Simulation summary

cubic Zr$_3$TiO$_8$ (P$\bar{4}$3m) (at 5 GPa) was studied in HSE06 (remark: doubtful: two programs disagree under PBEsol), where its mean electron effective mass equals 2.45 m_e.
tetragonal SiGeS$_4$ (I$\bar{4}$) (-2% biaxial strain in the (100) plane) was studied in r²SCAN, where its mean electron effective mass equals 0.86 m_e.
Within rev-vdW-DF2, Y4Bi2Se9 (P-1) (on the lattice of Bi2Sb4Se9) (remark: doubtful) is found to have a mean electron effective mass of 0.59 m_e.
monoclinic hafnium trisulphide (HfS$_3$) (P2$_1$/m) was studied in GLLB-SC, where its mean electron effective mass equals 0.63 m_e.
Mo3WTe8 (Imm2) was studied in rev-vdW-DF2 (remark: doubtful), where its mean electron effective mass equals 0.48 m_e.
monoclinic aluminium monotelluride (AlTe) (C2/m) was studied in r2SCAN+D3(BJ), where its mean electron effective mass equals 0.45 m_e.
Within TASK, tetragonal Be$_2$CuAlTe$_4$ (I$\bar{4}$2m) is found to have a mean electron effective mass of 0.41 m_e.
Within PBEsol, tetragonal Ag$_2$AlGaS$_4$ (I$\bar{4}$2m) is found to have a mean electron effective mass of 0.17 m_e.
trigonal PbBi$_2$O$_6$ (P$\bar{3}$1m) was studied in WC (remark: doubtful: the gap is so narrow that the bands may be inverted), where its mean electron effective mass equals 0.42 m_e.
Within N12, monoclinic CaBiSe$_2$Br (C2/m) (-1.5% biaxial strain in the (001) plane) is found to have a mean electron effective mass of 0.30 m_e.
Within HSE12s, rhombohedral Cd$_3$S$_2$Se (R3m) is found to have a mean electron effective mass of 0.15 m_e.
Within r²SCAN, tetragonal ScAgCr$_2$O$_8$ (I$\bar{4}$m2) (at 4 GPa) is found to have a mean electron effective mass of 1.37 m_e.